First-principles data

Within PBE, a (1 0 1)-oriented surface of YCo2B2 [I4/mmm, tetragonal] (10.0 Å thin film) is found to have a surface energy γ of 2.47 J m-2.